DFT results

the reaction AlH3(N(CH3)3)* → AlH3* + N(CH3)3* on Al-terminated RuAl(100) precovered with 2.5 (EtCp) per nm² (1.61 nm² cell) was studied in optB88-vdW//rev-vdW-DF2 (remark: the same calculation in rev-vdW-DF2 missed its lab check on clean surfaces' barriers; the layer rearranges into a higher form than its reference, and a lower one may exist; the barrier may be too high, as the path starts above the reactants' lowest state; the search may have missed a lower arrangement of the layer; only an estimate, as no saddle converged), where its activation barrier relative to the adsorbed reactant equals 0.61 eV.
SiCl₃CH₃(a) → CH₃(a) + SiCl₃(a), CoSi₂(110), Co/Si termination was studied in r2SCAN+rVV10//rev-vdW-DF2 (remark: the same calculation in rev-vdW-DF2 missed its lab check; a lower path, on which other bonds change too, may exist), where its activation barrier relative to the adsorbed reactant equals 1.69 eV and its transition-state energy referenced to the vapor-phase reactant equals 1.16 eV.